DFT results

Within LDA (VWN), TaTiSiGe in Pmmm, no. 47 (-3% (010) biaxial strain) is found to have a near-Fermi-level density of states (DOS, window half-width ≈ 0.2 eV) of 0.447 states/eV per atom.